trigonal HfTa₂Cr₈Al (P3m1, No. 156), point defect Zr_Ta (next to 12 Cr, 3 Hf and 1 Ta), 1 in 6; PET-OMat-S (machine-learned potential); substitution energy E_sub: 0.32 eV
triclinic CdVO₃ (P1̄, No. 2); LDA+U; theoretical bandgap energy: 0.00 eV
TiTaO4 (P21/c), (001) surface, 10.1 Å film; r2SCAN meta-GGA; ionisation energy: 4.40 eV
hexagonal AuCu₅(101̄0) surface (P6̄2m, No. 189), 3.9 Å film; DFT (PBEsol); work function: 4.67 eV
cubic NbFe₂In (Fm3̄m, No. 225), neutral point defect In_Fe, 32-atom cell, from the pure elements; SevenNet-0 (machine-learned potential); E_form: 1.42 eV
ScZrIn (I4mm); vdW-DF2 (remark: doubtful: it includes the strain energy of another functional's geometry); ΔHf: -0.16 eV/atom
orthorhombic Sn₂InSbTe₅ (Cmc2₁, No. 36); HSE06 hybrid DFT; theoretical bandgap energy: 1.12 eV
RuPtP, (110) film, about 8 Å thick, with Ni for the outermost Pt; r2SCAN meta-GGA; work function: 4.66 eV
ScAlN2 (Pmc21); DFT (PBEsol) (remark: doubtful); bulk modulus B: 130 GPa
orthorhombic Mg₃RuPd₂InGe₂ (Amm2, No. 38); rSCAN; mean density of states in a window of roughly ±0.4 eV centred on EF: 0.389 states/eV per atom
trigonal RbHgBiBr₆ (P312, No. 149); MACE-MPA-0+D3(BJ) (machine-learned potential) (remark: without LO-TO splitting); ω_max(Γ): 152 cm⁻¹
CdHg2Zn2Se5 (Imm2), (010) surface, 6.3 Å film; HSE06 hybrid DFT; theoretical bandgap energy: 1.73 eV
orthorhombic Nb₂Sn₃Pb (Fdd2, No. 43); r2SCAN meta-GGA; theoretical density: 9.028 g cm⁻³; avg. NN distance rNN: 2.911 Å; a-axis lattice constant: 5.689 Å; cell length b: 19.50 Å; unit-cell parameter c: 9.937 Å; average distance from Sn to its 15 nearest neighbors: 3.402 Å
orthorhombic GaAl₂B₂P₃N₂ (Imm2, No. 44); r2SCAN meta-GGA; mean density of states in a window of roughly ±0.4 eV centred on EF: 0.075 states/eV per atom
tetragonal Ba₂Ti₅O₉ (P4/mmm, No. 123), neutral point defect V_O (site 1 of 4), 32-atom cell, from the pure elements; DFT (PBEsol); E_form: 6.80 eV
Heusler MnIr₂Ga; r2SCAN meta-GGA; mean density of states in a window of roughly ±0.4 eV centred on EF: 0.508 states/eV per atom; spin polarization near the Fermi level: 83.31 %; highest spin magnetic moment among all atomic sites: 3.722 μB